Computed values

| formula | symmetry | case | theory | remark | out-of-plane strain normal to (111) [%] |
|---|---|---|---|---|---|
| V-Pd compound VPd3 | Pm-3m | +2.4% biaxial strain in the (111) plane | r2SCAN | not the ground state; doubtful | -1.296 |